Calculated properties

r²SCAN run on Hf2VN3 (space group P-3m1), Ti-for-vanadium substitution, 1 in 4 (remark: doubtful) finished: substitution energy E_sub = -1.7 eV
GGA-PBEsol run on Hf3Te (space group P1), S substituting for Te, 1 in 8 finished: substitution energy E_sub = -1.3 eV
r²SCAN run on alpha-germanium monoselenide, Co-for-Ge substitution, 1 in 16 (remark: doubtful: it includes the strain energy of another functional's geometry) finished: substitution energy E_sub = 0.6 eV
r²SCAN run on L21 TaCo2Al, Sb-for-Ta substitution, 1 in 8 finished: substitution energy E_sub = 2.0 eV
r2SCAN+D3(BJ)-ATM run on HgZn2O3 (space group Fdd2), Ga-for-Zn substitution (site 1 of 3), 1 in 8 finished: substitution energy E_sub = -1.2 eV
GGA-PBEsol run on 4H-germanium, Te at a substitutional site (site 2 of 2), 1 in 72 (remark: doubtful) finished: substitution energy E_sub = 1.1 eV
MACE-MPA-0+D3(BJ) (machine-learned potential) run on AgNb3O8 (space group Cm), P substituting for O (site 7 of 8), 1 in 24 finished: substitution energy E_sub = 5.7 eV
HSE run on BaSrGe3 (space group C2/c), Bi-for-Ge substitution (site 2 of 3), 1 in 18 finished: substitution energy E_sub = -0.2 eV
DFT-LDA run on Si (space group Ia-3), Pb substituting for Si, 1 in 64 (remark: doubtful: it includes the strain energy of another functional's geometry) finished: substitution energy E_sub = 1.3 eV
HSE run on strontium orthogermanate (space group P2_1/c), H-for-O substitution (site 3 of 4), 1 in 16 finished: substitution energy E_sub = 5.0 eV
r²SCAN run on tin(IV) selenide, Cl-for-Se substitution in a sheet, 1 in 24 finished: substitution energy E_sub = -0.7 eV
r²SCAN run on Ba2ZrTiO6 (space group Fm-3m), Nb-for-Zr substitution, 1 in 4 (remark: doubtful) finished: substitution energy E_sub = 2.3 eV
BEEF-vdW run on ZrSiO4 (space group I41/amd), Ni substituting for Zr, 1 in 6 finished: substitution energy E_sub = 12.4 eV
MACE-MPA-0 (machine-learned potential) run on Sc3GaO6 (space group R-3), Pb-for-Sc substitution, 1 in 12 finished: substitution energy E_sub = 7.3 eV
DFT-LDA run on zirconium(IV) molybdate (space group C2/m), Ta-for-Zr substitution, 1 in 4 (remark: doubtful: it includes the strain energy of another functional's geometry) finished: substitution energy E_sub = 1.8 eV
GGA-PBEsol run on Ca3Ir2Ga (space group R-3c), Li substituting for Ga, 1 in 4 finished: substitution energy E_sub = 1.7 eV